With r2SCAN+D3(BJ), we obtain for MoSeS (C2/m) a shortest Mo–neighbor distance in the first coordination shell of 2.395 Å and a first-shell Mo bond distance (max.) of 2.530 Å.
Calculations on Mo1 O6 W1 (P4mm) (biaxial ε_∥ = -0.8%, (001) plane) with DFT (PBEsol) (remark: doubtful) yield a shortest Mo–neighbor distance in the first coordination shell of 1.714 Å.